Calculated properties

The reaction O-[C3H9Si]* + InCp → O-In* + [C3H9Si]C5H5 (InCp = (cyclopentadienyl)indium) at a full inhibitor layer of (dimethylamino)trimethylsilane (bound by SiMe3(NMe2) + H* → SiC3H9* + C2H7N; 2.8 per nm²), less one molecule per cell, on amorphous SiO2 with 4.1×10¹⁴ OH/cm² (1.45 nm² periodic slab, gas held at 10 Pa) was studied in transition-state theory on rev-vdW-DF2//r2SCAN+rVV10 (remark: not checked against measurements; one patch of a glass that a learned potential made; the slab has a lower form; with estimated vibrations), where its log10 k_fwd (k_fwd in s⁻¹, adsorbed reactant) at 250 °C equals -11.5.
Within transition-state theory on optB88-vdW//r2SCAN+rVV10, the reaction [C4H9S]* + MoO2(acac)2 → acac* + [C4H9S]MoO2(acac) (MoO2(acac)2 = bis(acetylacetonato)dioxomolybdenum) at a full inhibitor layer of butanethiol (bound by BuSH → C4H9S* + ½ H2; 5.9 per nm²), less one molecule per cell, on Mo(110) (clean surface) (1.54 nm² periodic slab, gas held at 10 Pa) (remark: not checked against measurements; from a constrained structure, not a true saddle; with estimated vibrations) is found to have a log10 k_fwd (k_fwd in s⁻¹, adsorbed reactant) at 250 °C of -15.2.